First-principles data

- interstitial H in amorphous In-Ga-Zn oxide (In:Ga:Zn = 3:1:2), 168-atom sample no. 7, Fermi level at the conduction band minimum, against ½H2: HISS (remark: a learned potential made the glass; the activation energy is too high, to judge by measurements) E<sub>form</sub>,min + E<sub>mig</sub> (long-range), charge +1 0.45 eV
- isolated neutral Ti–Y diatomic system, lowest-energy spin-unrestricted solution found: scalar-relativistic r2SCAN ⟨S**2⟩ at r = 1.2 Å 3.76, ⟨S**2⟩ at r = 1.3 Å 3.76, ⟨S**2⟩ at r = 1.4 Å 3.77, ⟨S**2⟩ at r = 1.5 Å 0.76, ⟨S**2⟩ at r = 1.6 Å 0.77, ⟨S**2⟩ at r = 1.8 Å 0.77
- a-SiO<sub>2</sub> (4.1 OH/nm²), N atom (bonded to 2 C and Hf; one of 3 alike) of intact adsorbed Hf(NEtMe)4, at a coverage of 0.69/nm²: r2SCAN ΔSCF on r2SCAN+rVV10 geometries (remark: not checked against measurements; one small patch, and a learned potential made the glass; the surface is metastable, as it has a lower form; at best metastable, as a reacted form is lower) N 1s binding energy shift vs. N bound to 2 C and Hf in gaseous TEMAH 0.26 eV, initial-state contribution to the N 1s core-level shift relative to N bonded to 2 C and Hf in gas-phase Hf(NEtMe)4 0.82 eV, final-state component of ΔBE(N 1s) vs. N bound to 2 C and Hf in Hf(NEtMe)4(g) -0.56 eV
- TiN (titanium nitride) (No. 225), close-packed A-type ledge, whose riser is a square microfacet, on the (111) face (nitrogen termination), one-layer step without reconstruction, taken from a (335) vicinal with 9.5 Å terraces, most stable PBEsol edge at the centre of the chemical potential window, lowest coordination at N (CN 3), 0.33 fewer N per period along the step than bulk and terraces account for: RPBE on rescaled PBEsol geometries (remark: such dipoles came out smaller than the few measured ones) step-induced dipole moment μ per edge repeat (μ > 0 lowers the work function) 1.027 D